Computed values

Compound & Symmetry & System & Method & Remark & Result \\
\hline
(111) surface of silicon with one F atop every top-layer Si atom & - & etch step (*Si)SiF3 + Br(g) → *Si• + SiBrF3(g) (Br• breaking the last Si-Si back bond; once the site has reacted with 2 F2), lateral cell area of 1.15 nm² & transition-state theory on RPBE//r2SCAN+rVV10 & r2SCAN+rVV10 missed its lab check on barriers; an adsorbed atom starts beneath the surface; semilocal DFT tends to lower or remove radicals' barriers; without the halogen atom's spin-orbit coupling & log10 of the pseudo-first-order rate constant in s⁻¹ per free site, from the gas at 1 Torr and 25 °C -3.9; log10 of the pseudo-first-order rate constant in s⁻¹ per free site, from the gas at 1 Torr and 250 °C -0.5; log10 of the pseudo-first-order rate constant in s⁻¹ per free site, from the gas at 1 Torr and 600 °C 1.3 \\
amorphous In-Ga-Zn-O (In:Ga:Zn = 2:1:3) & - & O atom (bonded to 2 In, 1 Ga and 1 Zn; to 2 In and 1 Zn without the defect; 3.67 Å from the defect) at interstitial H (charge -1; as H on metal; nearest metals Zn at 1.5 Å, Zn at 1.8 Å, Zn at 1.9 Å, Zn at 2.9 Å and Zn at 3.4 Å) & DFT-r2SCAN & such values missed their lab check; a learned potential made the glass; usually not the lowest form at this charge; includes a lasting rearrangement of the glass & ¹⁷O C_Q -1.10 MHz; η (EFG) 0.76 \\
interstitial O in amorphous In-Ga-Zn oxide (In:Ga:Zn = 3:1:2) & - & at a site where it rests at charge 0 as a peroxide ion, with O bonded to Zn at 1.99 Å, In at 2.29 Å, In at 2.36 Å, and O bonded to In at 2.15 Å, In at 2.48 Å & DFT-HSE06 & a learned potential made the glass; not checked against measurements, and a related check on crystals missed; one site in one model & (0/2-) defect level above the top of the valence band 1.37 eV \\
gaseous PMe(NiPr2) & - & name: (diisopropylamido)(methyl)phosphorus & ωB97M-V//ωB97X-D3(BJ) & not checked against measurements & adiabatic electron affinity (AEA) 0.62 eV \\
a-In-Ga-O (cation ratio In:Ga = 3:1) & - & In atom (bonded to 5 O and 1 H; to 6 O without the defect; 2.17 Å from the defect) at an O vacancy holding one H (charge +1; as H on metal; the missing O was bonded to 3 In and 1 Ga; nearest metals Ga at 1.8 Å, In at 2.2 Å, In at 2.3 Å, In at 2.8 Å and Ga at 3.4 Å) & LAK on r2SCAN geometries & such values missed their lab check, which had only other elements; a learned potential made the glass & C_Q(¹¹⁵In) -55 MHz \\
Ta4N5 (tantalum nitride) & I4/m, No. 87 & Be substituting for N, energetically preferred site among the inequivalent ones & DFT-r2SCAN & not checked against measurements & E_sol(Be) vs. bulk Be and N2 3.30 eV \\
amorphous In-Ga-Zn oxide (In:Ga:Zn = 1:2:1) & - & O atom (bonded to 1 In and 2 Ga; 3.74 Å from the defect) at interstitial H (charge -1; as H on metal; nearest metals In at 1.7 Å, Ga at 1.8 Å, Ga at 2.5 Å, Zn at 3.1 Å and Ga at 3.4 Å) & DFT-r2SCAN & such values missed their lab check; a learned potential made the glass; usually not the lowest form at this charge; includes a lasting rearrangement of the glass & ¹⁷O C_Q 3.91 MHz; η (EFG) 0.70 \\
gaseous ScCl3(NMe3)⁺ & - & doublet, in loosely held pieces, cation of: trichloro(trimethylamine)scandium & ωB97X-D3(BJ) & - & Hirshfeld charge on Sc 0.72 e; Hirshfeld charge on each Cl atom -0.21 e; integrated spin density on the Sc atom (Hirshfeld partitioning) 0.00; Hirshfeld N_α − N_β for each Cl atom 0.00 \\
zinc-blende InP & - & pair made of Be substituting for In and an In vacancy, in the most stable geometry along its diffusion pathway & DFT-r2SCAN & the pair may not be bound; this method missed its lab check & lowest eigenvalue of the elastic dipole tensor in charge state -4, with the Fermi level at the VBM (positive for lattice expansion) -17.8 eV; median eigenvalue of P_ij for q = -4 and E_F = E_v (positive = lattice expansion) -17.1 eV; largest principal value of the elastic dipole tensor in charge state -4 with the Fermi level at the VBM (positive for lattice expansion) -15.8 eV \\
N adatom on bare TaC(100) & - & - & RPBE & not checked against measurements & adatom adsorption energy, E_ads = E(slab+atom) − E(slab) − E(atom) -5.010 eV \\
wurtzite AlN & - & Sb substituting for N, charge +3, spin 3/2, about C3v symmetry, nucleus: N with 4 Al at 1.82 to 1.91 Å, 3.42 Å from the atom with the most spin, mean of 3 alike & PBEsol on HSE06 geometries & the ground state is unsure & isotropic part of the nitrogen-14 hyperfine tensor 1.63 MHz; axial part b of the ¹⁴N hyperfine interaction (A∥ = a_iso + 2b) 0.99 MHz; ¹⁴N quadrupole coupling constant e²qQ/h 0.24 MHz; N↑ − N↓ in the atom's Voronoi cell 0.057 electrons \\
*AlHCl2 → *AlCl2 + *H on Ni2Al3(10-11) (Al-terminated) & - & - & optB88-vdW//rev-vdW-DF2 & this method puts whole depositions too far uphill & Δ_rE for separately adsorbed species 0.23 eV \\
monoclinic ZrO2 & P21/c & La on Zr's site next to Ti on Zr's site, charge 0, spin 1/2, about C1 symmetry, nucleus: Ti with 6 O at 1.85 to 2.14 Å, part of the defect, 2.89 Å from the atom with the most spin & DD-PBE0 on HSE06 geometries & not checked against measurements; a lower, rearranged state exists & quadrupole coupling constant eQV_zz/h for titanium-47 -16.8 MHz \\
O interstitial near where Al2O3 meets the (0001) face of Al0.25Ga0.75N & - & 5.9 Å into the Al0.25Ga0.75N from interface 1, the Ga face, (0001), of Al0.25Ga0.75N against Al2O3, bonded to 1 Al + 3 Ga at charge +2, bonded to 1 Al + 2 Ga at charge -2 & HISS & one site in one model; a metastable level in HSE06; includes a wider rearrangement of the stack; the defect moves or rebonds away from this site; the same calculation in HSE06 missed its lab check & trap energy E_T − E_V for the +2/+1 transition, with respect to the Al0.25Ga0.75N valence band 1.97 eV; trap energy E_T − E_V for the +1/0 transition, with respect to the Al0.25Ga0.75N valence band 2.01 eV \\
monoclinic (P21/c) Hf0.75Zr0.25O2 with Mg on 3.12% of the cation sites and compensating vacancies on 1.56% of the O sites & - & stress-free, one quasi-random Hf23Zr8MgO63 cell & HSE06 on r2SCAN+rVV10 geometries & not checked against measurements & ΔE relative to the polar Pca2_1 phase -66.7 meV per formula unit \\
Zn adatom on Mo(110) precovered with 14.3 Zn atoms per nm² & - & simulation cell of 1.75 nm² in the surface plane & r2SCAN+rVV10//rev-vdW-DF2 & the same calculation in rev-vdW-DF2 missed its lab check on clean surfaces & adsorption energy, with more negative values meaning stronger binding -1.06 eV \\
amorphous-phase In2O3 & - & In atom (bonded to 5 O; 3.43 Å from the defect) at interstitial H (charge -1; as H on metal; nearest metals In at 1.9 Å, In at 2.7 Å, In at 2.9 Å, In at 3.1 Å and In at 3.2 Å) & DFT-r2SCAN & not checked against measurements; a learned potential made the glass; usually not the lowest form at this charge; without the cell's charged background, about 0.2 eV higher per unit of positive charge; with the core hole its sign may differ & initial-state In 1s core-level binding energy shift relative to the In average in the defect-free film 0.11 eV; initial-state chemical shift of the In 1s XPS binding energy from the same atom's defect-free value 0.03 eV \\
cubic BAs & F-43m & interstitial Co, charge +1, 2 unpaired electrons, no free-carrier scattering, 1e20 defects/cm³ & PBEsol (partly with r2SCAN force constants) + T-matrix and Boltzmann transport & the same calculation in r2SCAN missed its lab check on dopants that give free carriers; leaves out scattering by the defect's spin or reorientation; from a small supercell, whose images affect the defect strongly & mean phonon-defect scattering rate at 1.5 THz (force-constant perturbation only) 0.035 ns⁻¹; mean phonon-defect scattering rate at 2 THz (force-constant perturbation only) 0.15 ns⁻¹; mean phonon-defect scattering rate at 3 THz (force-constant perturbation only) 2.1 ns⁻¹; mean phonon-defect scattering rate at 4 THz (force-constant perturbation only) 45 ns⁻¹; mean phonon-defect scattering rate at 6 THz (force-constant perturbation only) 71 ns⁻¹; mean phonon-defect scattering rate at 8 THz (force-constant perturbation only) 59 ns⁻¹ \\
h-BN & P63/mmc, No. 194 & pair made of Al substituting for B and Be substituting for B, at the measured lattice, charge 0, spin 1/2, about C1 symmetry, nucleus: B with 3 N at 1.41 to 1.44 Å, 1.41 Å from the atom with the most spin & DFT-HSE06 & in a test radical the isotropic part was over 25% off the all-electron value & ¹¹B isotropic HFCC -24.1 MHz; axial part b of the boron-11 hyperfine tensor (where A∥ = a + 2b) 3.53 MHz \\
amorphous In-Ga-Zn-O (In:Ga:Zn = 1:4:1) & - & Zn atom (bonded to 4 O; 2.54 Å from the defect) at interstitial H (charge +1; as a hydroxyl; nearest metals Ga at 2.4 Å, Zn at 2.5 Å, In at 2.6 Å, In at 2.8 Å and Zn at 3.4 Å) & DFT-r2SCAN & such values missed their lab check; a learned potential made the glass & ⁶⁷Zn quadrupole coupling C_Q (eQV_zz/h) 25.1 MHz; η (EFG) 0.76 \\
amorphous In-Ga-Zn-O (In:Ga:Zn = 3:2:1) & - & Ga atom (bonded to 5 O at 1.86 to 2.02 Å), non-defective cell, melt-quench realization 7 & r2SCAN with semicore states & such values missed their lab check; a learned potential made the glass & C_Q (e²qQ/h) of ⁷¹Ga 15.6 MHz \\
B-Nb2O5 & C2/c, No. 15 & interstitial Ta atom & DD-RSH-CAM & a lower state may be missing; spin-orbit coupling matters here, and is left out; less sure for a partly filled d or f shell; a charge may not be stable; the guest may have taken a host atom's site; this method missed its lab check & (3+/2+) defect level below the bottom of the conduction band 0.71 eV \\
wurtzite ZnO & P63mc & N on O's site next to S on O's site, charge -1, C1 symmetry, local vibrational mode: the 2nd highest of 4 & RPBE at r2SCAN's lattice & its lab check passed, but had no case like this & harmonic wavenumber 636 cm^-1 \\
Ta4N3 & I4/mmm & Pt on N's site, vacancy-ordered rock-salt structure, the lowest of the inequivalent sites & DFT-r2SCAN & - & Bader charge on Pt -1.74 e; local magnetic moment on Pt 0 μB; defect relaxation volume 17.5 Å³; closest Pt-Ta contact 2.43 Å; closest Pt-N contact 3.10 Å \\
Sn_Ga with added F near the a-HfO2/a-InGaZnO4 interface & - & in the amorphous InGaZnO4, 1.1 Å away from interface 1 & DFT-r2SCAN & one site in one model; a lower state of another sort isn't counted; the passivant doesn't stay bonded at the defect; includes a wider rearrangement of the stack; not checked against measurements & F dissociation energy to interstitial F 5.0 Å into a-InGaZnO4, E_F at the VBM of a-InGaZnO4 1.76 eV \\
gas-phase dissociative electron attachment e⁻ + Mg(SiMe3)Cl → MgCl⁻ + SiMe3 & - & - & PBE0-D3(BJ)//ωB97X-D3(BJ) & not checked against measurements & thermochemical threshold E_th(0 K) 0.81 eV \\
ZrCl4 adsorbed on fluorinated rutile GeO2(110), with 5.6 terminal F and 5.6 bridging F per nm² & - & coverage 0.93 per nm², intact & ωB97M-V//r2SCAN+rVV10 & not checked against measurements; depends on the slab's thickness & E_ad (negative values indicate attraction to the surface) -0.63 eV \\
gaseous AlC6H20PSi2 in the saturated vapor over solid Al3(C6H18PSi2)3H6 (C6H18PSi2 has SMILES C[Si](C)(C)[P-][Si](C)(C)C) & - & molecular crystal, space group P63 & PBE0-D4//rev-vdW-DF2 & the same calculation in rev-vdW-DF2 missed its lab check on differences between like compounds; melting and decomposition are ignored; this method overstates metal-organics' vapor pressures, on average over tenfold & amount fraction at the temperature at which the equilibrium vapour pressure is 1 Torr 3.4e-07 \\
bare Rh(111) & - & Br atom (bonded to Ti, and to 2 Rh of the surface; one of 2 alike) of intact adsorbed TiBr4, coverage 1.01 per nm² & r2SCAN+rVV10 & partly dissociated, with a bond stretched by over 18% & r(Br-Ti) 2.69 Å; minimum adsorbate–substrate bond length d(Br–Rh) 2.54 Å; largest Br(adsorbate)–Rh(surface) bond distance 2.75 Å; vertical offset Δz from the highest non-H atom of the pre-adsorption surface 2.3 Å \\
a-In-Ga-O (cation ratio In:Ga = 1:2) & - & 108 O atoms, non-defective cell, melt-quench realization 6 & LAK on r2SCAN geometries & such values missed their lab check; a learned potential made the glass & overall mean magnitude of the ¹⁷O NMR quadrupolar coupling C_Q 4.37 MHz; mean abs(C_Q) of ¹⁷O (84 sites, O–metal CN = 3) 4.79 MHz; mean abs(C_Q) of ¹⁷O (22 sites, O–metal CN = 4) 2.65 MHz \\
Mg/Zr co-doped rocksalt AlN with 25% Mg and 25% Zr on the cation sites & - & unstressed, disorder represented by a single Al24Mg12Zr12N48 quasirandom cell & HSE06 on r2SCAN+rVV10 geometries & the same calculation in r2SCAN+rVV10 missed its lab check & energy relative to the wurtzite phase 127.5 meV per formula unit \\
vitreous Ga2O3 & - & one Ne atom, at the minimum-energy site of one simulation cell, centre 2.24 Å from the closest atom of the guest-free glass, closest contact Ne···O = 2.43 Å & rev-vdW-DF2 on r2SCAN+rVV10 geometries & not checked against measurements; a learned potential made the glass & solution energy E_sol (gas-phase reference, negative = bound) 0.54 eV \\